DFT results

- monoclinic FrGaSe2 (C2/c, No. 15): r2SCAN+rVV10 shifted to the HSE06 gap static index of refraction (electronic only) 2.14, high-frequency dielectric constant 4.59, RI at 589 nm 2.24, zero-frequency electronic birefringence Δn(0) 0.138, birefringence value (Δn) at λ = 589 nm 0.154, ν_d 16
- rhombohedral BaBe8As6 (R-3, No. 148): r2SCAN shifted to the HSE06 gap static index of refraction (electronic only) 3.04, high-frequency dielectric constant 9.26, RI at 589 nm 3.41, zero-frequency electronic birefringence Δn(0) 0.097, birefringence value (Δn) at λ = 589 nm 0.067, E_onset (direct absorption, α = 1/μm) 1.54 eV